4H-SiC, Ga(Si)-F(i) complex, 4H polytype, charge -1, spin 1/2, on the hexagonal site of Si, about C1 symmetry, nucleus: Si with 1 F at 1.79 Å and 4 C at 1.89 to 1.94 Å, 1.89 Å from the atom with the most spin
functional: DD-PBE0 on HSE06 geometries
remark: this charge is never the stable one
∫(ρ↑ − ρ↓) dV over the atom's Voronoi cell: -0.006 electrons

baddeleyite-type HfO2, Zr(Hf)-Cu(i) complex, charge 0, spin 1/2, about C1 symmetry, nucleus: Hf with 7 O at 2.07 to 2.27 Å and 1 Cu at 2.72 Å, 3.39 Å from the atom with the most spin
functional: hybrid DFT (HSE06)
remark: this charge is never the stable one
∫(ρ↑ − ρ↓) dV over the atom's Voronoi cell: 0.080 electrons
p-orbital spin population in the atom's PAW sphere: 0.001 electrons
integrated d spin density inside the atomic PAW sphere: 0.069 electrons

ordered Hf0.5Zr0.5O2 (Pc, No. 7), W(Hf)-Y(Hf) complex, polar orthorhombic phase, Hf and Zr in alternate (001) planes, charge -1, spin 1, about C1 symmetry, nucleus: Y with 7 O at 2.16 to 2.35 Å, part of the defect, 3.51 Å from the atom with the most spin
functional: PBEsol on HSE06 geometries
∫(ρ↑ − ρ↓) dV over the atom's Voronoi cell: 0.003 electrons

Si, Au(Si)-Mn(i) complex, charge +1, spin 3/2, about C3v symmetry, nucleus: Si with 4 Si at 2.33 to 2.36 Å, 6.01 Å from the atom with the most spin, mean of 3 alike
functional: DD-PBE0 on HSE06 geometries
remark: may be spin-contaminated; sensitive to the k-mesh
∫(ρ↑ − ρ↓) dV over the atom's Voronoi cell: -0.018 electrons